crystal	space group	case	theory	density of states N(E) averaged over approximately E_F ± 0.2 eV [states/eV per atom]	E_strained − E_unstrained [meV/atom]	uniaxial normal stress (compression negative) [GPa]
PdNi3Ge4	#6	-2.4% uniaxial strain along [100]	revPBE	0.351	3.518	-2.673